Calculated properties

According to ωB97X-D3(BJ), the reactant complex of the gas-phase abstraction TaH3Cp2 + Br → TaH2Cp2 + HBr (spin-1/2 state) has a length of the Ta–H bond that is cleaved in the reaction of 1.75 Å, a Ta–H Mayer BO (bond cleaved in the reaction) of 0.90, a r_Br–H (bond formed during the reaction) of 6.07 Å and a MBO(Br–H) for the bond formed during the reaction of 0.00.